Calculations on MoO2Cl2 adsorbed on a full inhibitor layer of butylphosphonic acid (bound by BuPO3H2 → PC4H10O3* + H*; 2.8 per nm²) on wurtzite CoO(0001) with 5.7 bridging OH per nm² (a model of native cobalt oxide) (1.40 nm² slab cell, gas phase at 10 Pa) with transition-state theory on rev-vdW-DF2//r2SCAN+rVV10 (remark: not checked against measurements; this method nearly closes the oxide's gap; with estimated vibrations) yield a log10 of the equilibrium fractional coverage by the intact molecule at 400 °C, ignoring reactions of -8.0. With transition-state theory on r2SCAN+rVV10, we obtain for H2 adsorbed on copper native-oxide model Cu2O(100) (5.6 bridging OH nm⁻²) with the O-MoOCl3* formed by O-H* + MoOCl4 → O-MoOCl3* + HCl (1.43 nm² slab cell, gas phase at 10 Pa) (remark: not checked against measurements; the precursor's own reaction is doubtful) a log10 of the equilibrium fractional coverage by the intact molecule at 250 °C, ignoring reactions of -7.0. With transition-state theory on ωB97M-V//r2SCAN+rVV10, we obtain for HfCl4 adsorbed on a full inhibitor layer of phenol (bound by phenol + OH* → C6H5O* + H2O; 4.1 per nm²) on a-SiO2 slab with 4.1 surface OH per nm² (1.45 nm² slab cell, gas phase at 10 Pa) (remark: not checked against measurements; one patch of a glass that a learned potential made; the slab has a lower form; with estimated vibrations) a log10 of the equilibrium fractional coverage by the intact molecule at 250 °C, ignoring reactions of -7.3. With transition-state theory on rev-vdW-DF2//r2SCAN+rVV10, we obtain for MoOCl4 adsorbed on pristine TiC(100) (1.21 nm² slab cell, gas phase at 10 Pa) (remark: not checked against measurements) a log10 of the equilibrium fractional coverage by the intact molecule at 250 °C, ignoring reactions of 0.0. Calculations on tetrakis(tert-butoxo)hafnium adsorbed on chlorinated monoclinic HfO2(-111) slab with a terminal Cl density of 2.3 nm⁻² and a bridging Cl density of 6.9 nm⁻² (1.31 nm² slab cell, gas phase at 10 Pa) with transition-state theory on HSE06-D3(BJ)//r2SCAN+rVV10 (remark: not checked against measurements; includes the strain of a crowded layer) yield a log10 of the equilibrium fractional coverage by the intact molecule at 250 °C, ignoring reactions of -4.6. With transition-state theory on rev-vdW-DF2//r2SCAN+rVV10, we obtain for MoCl5 adsorbed on a full inhibitor layer of butanoic acid (bound by nPrCOOH → C4H7O2* + ½ H2; 5.6 per nm²) on pristine TiN(100) (1.78 nm² slab cell, gas phase at 10 Pa) (remark: not checked against measurements; each molecule is taken to wait as the bound ion; the adsorbed precursor is ionized, so this holds only at about one per cell; with estimated vibrations) a log10 of the equilibrium fractional coverage by the intact molecule at 400 °C, ignoring reactions of -3.9. Calculations on HfCl4 adsorbed on a full inhibitor layer of 3-hexyne (bound by hexyne → C6H9* + ½ H2; 3.2 per nm²) on bare cubic TaN(100), distorted (1.54 nm² cell, gas at 10 Pa) with transition-state theory on optB88-vdW//r2SCAN+rVV10 (remark: not checked against measurements; its electronic state is in doubt; the ideal slab's distortion is peculiar to this cell; with estimated vibrations) yield a log10 of the equilibrium fractional coverage by the intact molecule at 250 °C, ignoring reactions of -7.7. With transition-state theory on r2SCAN+rVV10, we obtain for MoCl5 adsorbed on a full inhibitor layer of (dimethylamino)trimethylsilane (bound by SiMe3(NMe2) + H* → SiC3H9* + C2H7N; 2.8 per nm²) on hydroxylated wurtzite ZnO(0001), with 5.6 bridging OH per nm² (1.44 nm² cell, gas at 10 Pa) (remark: not checked against measurements; the polar slab has an unscreened field; with estimated vibrations) a log10 of the equilibrium fractional coverage by the intact molecule at 400 °C, ignoring reactions of -10.0. Calculations on diethylzinc adsorbed on a full inhibitor layer of aniline (bound by aniline + OH* → C6H6N* + H2O; 4.5 per nm²) on a-Al2O3 slab with 7.2 surface OH per nm² (1.11 nm² slab cell, gas phase at 10 Pa) with transition-state theory on rev-vdW-DF2//r2SCAN+rVV10 (remark: not checked against measurements; one patch of a glass that a learned potential made; the slab has a lower form; with estimated vibrations) yield a log10 of the equilibrium fractional coverage by the intact molecule at 250 °C, ignoring reactions of -9.9. With transition-state theory on r2SCAN+rVV10, we obtain for tetrakis(dimethylamido)hafnium adsorbed on a full inhibitor layer of 3-hexyne (bound by hexyne + H* → C6H11*; 2.7 per nm²) on amorphous WO3, OH coverage 4.1 nm⁻² (native WOx model) (1.46 nm² slab cell, gas phase at 10 Pa) (remark: not checked against measurements; a structure isn't fully relaxed; one patch of a glass that a learned potential made; with estimated vibrations) a log10 of the equilibrium fractional coverage by the intact molecule at 250 °C, ignoring reactions of -8.9. With transition-state theory on r2SCAN+rVV10, we obtain for MoF6 adsorbed on a full inhibitor layer of aniline (bound by aniline → C6H6N* + ½ H2; 2.7 per nm²) on W (110), bare (1.48 nm² slab cell, gas phase at 10 Pa) (remark: not checked against measurements; with estimated vibrations) a log10 of the equilibrium fractional coverage by the intact molecule at 400 °C, ignoring reactions of 0.0. Calculations on bis(cyclopentadienyl)dimethylhafnium adsorbed on a full inhibitor layer of butanal (bound by butanal → C4H7O* + ½ H2; 3.8 per nm²), less one molecule per cell, on bare Ru(0001) (1.57 nm² cell, gas at 10 Pa) with transition-state theory on r2SCAN+rVV10 (remark: not checked against measurements; the inhibitors move aside, over an unknown barrier; with estimated vibrations) yield a log10 of the equilibrium fractional coverage by the intact molecule at 250 °C, ignoring reactions of -5.0. Calculations on tetrakis(dimethylamido)hafnium adsorbed on a full inhibitor layer of pyridine (bound by pyridine → C5H4N* + ½ H2; 4.2 per nm²) on Pt (111), bare (1.67 nm² slab cell, gas phase at 10 Pa) with transition-state theory on r2SCAN+rVV10 (remark: not checked against measurements; with estimated vibrations) yield a log10 of the equilibrium fractional coverage by the intact molecule at 250 °C, ignoring reactions of -9.3. With transition-state theory on r2SCAN+rVV10, we obtain for H2 adsorbed on Si(100)-(2×1), with one H on each dimer atom, carrying the product of Si-H* + Ru(dmpd)2 → Si-Ru(dmpd)* + Hdmpd (with further changes of bonds) (1.18 nm² slab cell, gas phase at 10 Pa) (remark: not checked against measurements; includes a rearrangement of the surface; the precursor's own reaction is doubtful) a log10 of the equilibrium fractional coverage by the intact molecule at 250 °C, ignoring reactions of -10.0. Calculations on bis(ethylcyclopentadienyl)ruthenium adsorbed on a full inhibitor layer of acetic acid (bound by AcOH + OH* → C2H3O2* + H2O; 3.8 per nm²) on disordered RuO2 layer on Ru(0001), with 3.8 OH per nm² (a model of ruthenium's native oxide) (1.57 nm² cell, gas at 10 Pa) with transition-state theory on r2SCAN+rVV10 (remark: not checked against measurements; one patch of a glass that a learned potential made; with estimated vibrations) yield a log10 of the equilibrium fractional coverage by the intact molecule at 250 °C, ignoring reactions of -3.7. Calculations on SiH3(NSi2H6) adsorbed on a full inhibitor layer of butanethiol (bound by BuSH → C4H9S* + ½ H2; 6.1 per nm²) on bare Cu(111) (1.48 nm² cell, gas at 10 Pa) with transition-state theory on rev-vdW-DF2//r2SCAN+rVV10 (remark: not checked against measurements; with estimated vibrations) yield a log10 of the equilibrium fractional coverage by the intact molecule at 250 °C, ignoring reactions of -9.7. With transition-state theory on HSE06-D3(BJ)//r2SCAN+rVV10, we obtain for tris(acetylacetonato)ruthenium adsorbed on hydroxylated m-ZrO2(-111) with 4.5 bridging OH/nm² (1.33 nm² slab cell, gas phase at 10 Pa) (remark: not checked against measurements; a lower, reacted state exists) a log10 of the equilibrium fractional coverage by the intact molecule at 250 °C, ignoring reactions of -1.7. With transition-state theory on r2SCAN+rVV10, we obtain for (cyclopentadienyl)indium adsorbed on a full inhibitor layer of (dimethylamino)trimethylsilane (bound by SiMe3(NMe2) → SiC5H14N* + ½ H2; 2.0 per nm²) on Mo (110), bare (1.54 nm² slab cell, gas phase at 10 Pa) (remark: not checked against measurements; it binds more strongly between the inhibitors; rates may be too high at low temperature; with estimated vibrations) a log10 of the equilibrium fractional coverage by the intact molecule at 250 °C, ignoring reactions of -8.9. With transition-state theory on rev-vdW-DF2//r2SCAN+rVV10, we obtain for HfCl4 adsorbed on a full inhibitor layer of aniline (bound by aniline → C6H6N* + ½ H2; 3.4 per nm²) on bare WC(0001), ending in W (0.88 nm² cell, gas at 10 Pa) (remark: not checked against measurements; the layer has a lower form; with estimated vibrations) a log10 of the equilibrium fractional coverage by the intact molecule at 250 °C, ignoring reactions of -6.8. With transition-state theory on rev-vdW-DF2//r2SCAN+rVV10, we obtain for MoCl5 adsorbed on a full inhibitor layer of (dimethylamino)trimethylsilane (bound by SiMe3(NMe2) + H* → SiC3H9* + C2H7N; 2.3 per nm²) on rutile SnO2(110) bearing 4.7 on-top (terminal) OH and 4.7 bridging OH per square nanometre (1.29 nm² slab cell, gas phase at 10 Pa) (remark: not checked against measurements; sensitive to the slab's thickness; with estimated vibrations) a log10 of the equilibrium fractional coverage by the intact molecule at 400 °C, ignoring reactions of -11.0. Calculations on (tert-butyl)phosphine adsorbed on Si0.5Ge0.5(100)-(2×1), with one Cl on each dimer atom (1.22 nm² cell, gas at 10 Pa) with transition-state theory on rev-vdW-DF2//r2SCAN+rVV10 (remark: not checked against measurements; a lower, reacted state exists; one random arrangement of the alloy) yield a log10 of the equilibrium fractional coverage by the intact molecule at 250 °C, ignoring reactions of -11.5. With transition-state theory on r2SCAN+rVV10, we obtain for tetrakis(dimethylamido)hafnium adsorbed on Ir (111), bare (1.02 nm² slab cell, gas phase at 10 Pa) a log10 of the equilibrium fractional coverage by the intact molecule at 250 °C, ignoring reactions of 0.0. Calculations on Si2H6 adsorbed on bare Ge(100), with buckled dimers (p(2×2)) (1.28 nm² cell, gas at 10 Pa) with transition-state theory on optB88-vdW//r2SCAN+rVV10 (remark: not checked against measurements) yield a log10 of the equilibrium fractional coverage by the intact molecule at 250 °C, ignoring reactions of -6.6. With transition-state theory on rev-vdW-DF2//r2SCAN+rVV10, we obtain for H2 adsorbed on amorphous MoO3 with 4.1 OH per nm² (a model of molybdenum's native oxide), carrying the product of Ru(dmbd)(CO)3 → Ru(dmbd)(CO)2* + CO (1.46 nm² slab cell, gas phase at 10 Pa) (remark: not checked against measurements; one patch of a glass that a learned potential made; the precursor's own reaction is doubtful) a log10 of the equilibrium fractional coverage by the intact molecule at 250 °C, ignoring reactions of -12.4. With transition-state theory on optB88-vdW//r2SCAN+rVV10, we obtain for MoCl5 adsorbed on a full inhibitor layer of trimethoxy(propyl)silane (bound by Si(nPr)(OMe)3 + H* → SiC5H13O2* + CH4O; 1.6 per nm²), less one molecule per cell, on amorphous Ta2O5 with 4.7 OH per nm² (1.27 nm² cell, gas at 10 Pa) (remark: not checked against measurements; one patch of a glass that a learned potential made; the slab has a lower form; with estimated vibrations) a log10 of the equilibrium fractional coverage by the intact molecule at 400 °C, ignoring reactions of -3.0. With transition-state theory on HSE06-D3(BJ)//r2SCAN+rVV10, we obtain for (benzene)(1,3-cyclohexadiene)ruthenium adsorbed on β-Si3N4(0001) with mixed OH/NH termination (6.0 and 6.0 groups per nm², respectively) (1.50 nm² slab cell, gas phase at 10 Pa) (remark: not checked against measurements; the slab has a lower form) a log10 of the equilibrium fractional coverage by the intact molecule at 250 °C, ignoring reactions of -7.5.